As3P (P-1) by r²SCAN+D3(BJ) → V/N 22 A^3/atom
Hf2CrMn3 (R-3m), ε_[1-100] = -0.75%, uniaxial by DFT (PBEsol) (remark: without LO-TO splitting) → highest phonon wavenumber at q = 0 (without LO–TO splitting) 353 cm⁻¹
ordered Ga0.2Al0.8Sb (I-4m2) by DFT (PBEsol) → formation energy per atom -0.1 eV atom⁻¹
SrAuSb (P-6m2) by DFT (PBEsol) → θ_D^el 197.9 K